SnGeSe2 [R-3m], +1% (0001) biaxial strain, out-of-plane dimension fixed | GGA-PBEsol | mean distance to the nearest neighbour: 2.860 Å | shortest distance from Sn to its first shell of neighbours: 2.965 Å | longest distance from Sn to its first shell of neighbours: 2.965 Å
Mn [Fm-3m] | SevenNet-0 (machine-learned potential) | longitudinal speed of sound in a polycrystal: 6.085 km/s | transverse speed of sound in a polycrystal: 2.300 km/s | elastic Debye temperature: 351.5 K; vs expt.: Mn (complex cubic, I-43m): transverse speed of sound 3332 m/s (polycrystal); Mn (cubic (complex), I-43m): Debye temperature 410 K (calorimetric); Mn (α, I-43m): longitudinal speed of sound 5.56 km/s (293 K)
TaNbC2 [P-6], on the lattice of TaNbN2 | RPBE | calculated band gap: 0.00 eV
Pd2NiPtGe4 [Pm], biaxially strained by -1.6% in the (001) plane | LDA | calculated band gap: 0.00 eV
SrFe3NiB [P6/mmm] | GGA-PBE | calculated gap between filled and empty bands at the mesh's k-points, which can be wider than the band gap (0 if under 0.1 eV): 0.00 eV
HfZr2TiN4 [Pmm2], uniaxial strain ε = +2% along [100] | GGA-PBE | longest distance from Ti to its first shell of neighbours: 2.241 Å | mean transverse strain: -0.409 %
Mg3CdO4 [Pm-3m] | LAK | calculated smallest direct gap: 4.019 eV
FePt2Li [P4/mmm], on the lattice of FePt2Ni | GGA-PBEsol | Drude plasma energy (along c): 5.926 eV | resistivity times mean free path, ρλ (mean over directions): 8.810 10⁻¹⁶ Ω m² | resistivity times mean free path, ρλ (in the basal plane): 9.238 10⁻¹⁶ Ω m² | resistivity times mean free path, ρλ (along c): 8.063 10⁻¹⁶ Ω m²
Mg4PdO6 [R-3c] | GGA-PBE (remark: without LO-TO splitting) | highest zone-center phonon frequency: 680 cm-1
HfZrSnTe6 [P3m1] | PBE+D3(BJ) | volume: 29.4 Å³/atom
InAl2As3 [P3m1], -1% biaxial strain in the (0001) plane | PBEsol0 | calculated smallest direct gap: 2.210 eV
WSe3 [P4/ncc] | HSE | calculated smallest direct gap: 0.938 eV
WMo3Se8 [Pmm2], +2.25% [100] uniaxial strain, lateral dimensions fixed | HSE06@PBE | calculated smallest direct gap: 1.602 eV
CaCuOS [Pmmm] | SevenNet-l3i5 (machine-learned potential) | formation energy: -1.19 eV/atom
half-Heusler ZrCoBi, uniaxial strain ε = +0.75% along [110] | B3LYP | calculated smallest direct gap: 2.833 eV
Si3CO8 [C2], -1.5% biaxial strain in the (001) plane | MACE-MPA-0 (machine-learned potential) | energy relative to the unstrained cell: 1.826 meV/atom | mean in-plane stress, positive in tension: -1.622 GPa